Compound	Method	Remark	Thermochemical onset at 0 K [eV]
the gas-phase ion-pair formation e⁻ + GeMe3(SiH3) → GeMe3⁺ + SiH3⁻ + e⁻	B2GP-PLYP-D3(BJ)//ωB97X-D3(BJ)	not checked against measurements	8.17
the gas-phase ion-pair formation e⁻ + GeHEt → GeH⁻ + C2H5⁺ + e⁻	B2GP-PLYP-D3(BJ)//ωB97X-D3(BJ)	not checked against measurements	9.52
gas-phase dissociative electron attachment e⁻ + GeMeCl3 → GeCl3 + CH3⁻	r2SCAN-D4//ωB97X-D3(BJ)	not checked against measurements	3.19
the gas-phase ion-pair formation e⁻ + ZrCp(OH) → Zr(OH)⁺ + Cp⁻ + e⁻	r2SCAN-D4//ωB97X-D3(BJ)	not checked against measurements	8.94
gas-phase dissociative ionization e⁻ + TeH(NEtMe) → TeH⁺ + NEtMe + 2 e⁻	CCSD(T)//ωB97X-D3(BJ)	not checked against measurements	10.69
gas-phase dissociative ionization e⁻ + Nb(NtBu)Br3 → NbBr3⁺ + NtBu + 2 e⁻	r2SCAN-D4//ωB97X-D3(BJ)	not checked against measurements	13.19
dipolar dissociation (DD) channel e⁻ + MoCl<sub>3</sub>Br<sub>2</sub> → Cl⁻ + [MoCl<sub>2</sub>Br<sub>2</sub>]⁺ + e⁻ (gas phase)	B2GP-PLYP-D3(BJ)//ωB97X-D3(BJ)	not checked against measurements	6.86
gas-phase dissociative electron attachment e⁻ + SbH2(SiMe3) → SbH(SiMe3)⁻ + H	B2GP-PLYP-D3(BJ)//ωB97X-D3(BJ)	not checked against measurements	1.20
the gas-phase dissociative ionization e⁻ + HfCl(OH)2 → Hf(OH)2 + Cl⁺ + 2 e⁻	CCSD(T)//ωB97X-D3(BJ)	not checked against measurements	17.88
dipolar dissociation (DD) channel e⁻ + IrClBr<sub>2</sub> → Br⁻ + [IrClBr]⁺ + e⁻ (gas phase)	r2SCAN-D4//ωB97X-D3(BJ)	not checked against measurements; a ground state's spin is unsure	8.52
dipolar dissociation (DD) channel e⁻ + GaH<sub>2</sub>Br → H⁻ + [GaHBr]⁺ + e⁻ (gas phase)	r2SCAN-D4//ωB97X-D3(BJ)	not checked against measurements	10.01
dipolar dissociation (DD) channel e⁻ + CFClBrI → I⁻ + [CFClBr]⁺ + e⁻ (gas phase)	CCSD(T)//ωB97X-D3(BJ)	not checked against measurements	7.01